Simulation summary

Formula & Space group & System & Functional & Surface energy per unit area [J m-2] \\
\hline
orthorhombic AuAg$_4$Al (010) surface & Cmmm, no. 65 & 12.5 Å film & WC & 1.29 \\
tetragonal Cs$_2$MnF$_2$Cl$_4$ (100) surface & I4/mmm, no. 139 & 10.3 Å film & hybrid DFT (HSE06) & 0.10 \\